First-principles data

With PW91, we obtain for Pb3NAs (space group Pnma) a mean density of states in a window of roughly ±0.4 eV centred on EF of 0.366 states/eV per atom.

With r²SCAN+rVV10, we obtain for WTiHf2O8 (space group Pmmm) a mean density of states in a window of roughly ±0.4 eV centred on EF of 0.352 states/eV per atom and a highest spin magnetic moment among all atomic sites of 0.000 μ_B.

Calculations on As2AlB3N6 (space group P3m1) (at 4 GPa) with GFN1-xTB (tight binding) yield a mean density of states in a window of roughly ±0.4 eV centred on EF of 0.228 states/eV per atom.

With GGA-PBEsol, we obtain for Sr3Cr2O5Br2 (space group I4/mmm) a mean density of states in a window of roughly ±0.4 eV centred on EF of 0.278 states/eV per atom, a spin polarization near the Fermi level of 99.52 % and a highest spin magnetic moment among all atomic sites of 2.705 μ_B.